First-principles data

r2SCAN+rVV10 run on Cu3S4Ti [I-42m] finished: bulk modulus B_0 = 89 GPa
r²SCAN run on Al7CuSr2 [P-4m2] finished: mass per unit volume = 3.33 g/cm^3, energy above the convex hull of competing phases = 43 meV atom⁻¹, E_coh = 3.51 eV/atom, N(E_F) = 0.26 per eV per atom
r²SCAN run on B2 ZrCo [Pm-3m], (110) surface finished: adsorption energy of the undissociated CH4 molecule with the r²SCAN meta-GGA = -0.15 eV
r²SCAN run on Ca7FeO48Ru16 [P-31m] finished: shear modulus of elasticity = 49 GPa, modulus of elasticity = 130 GPa